Q: What does PBEsol ΔSCF on r2SCAN+rVV10 geometries give for a surface Ru atom (bonded to 9 Ru, and to Hf of the adsorbate; level with the adsorbate-free surface's top heavy atom) beside the adsorbed product of the step Hf(NMe2)4 → Hf(NMe2)3* + NMe2* on bare (0001)-oriented ruthenium surface (0.99 nm⁻² coverage) (remark: its lab check passed, but had no case like this; the product may have lower forms)?
A: The BE(Ru 3d5/2) relative to the Fermi edge with single-line experimental calibration is 279.56 eV and the Ru 3d5/2 binding energy shift relative to the substrate peak is -0.44 eV.